Calculated properties

Calculations on those unreacted O-H bonds that were held in place (2 per cell) around the step O-H* + SiMe3(NMe2) → O-SiMe2(NMe2)* + CH4 on amorphous SiO2 with 4.1 OH per nm² (1.5 nm² cell) with finite-field PBEsol (remark: not checked against measurements; one small patch, and a learned potential made the glass; the product may have lower forms; each bond is taken as a local mode) yield a total IR intensity of their stretching modes after the reaction step (electric field normal to the surface) of 13 km/mol.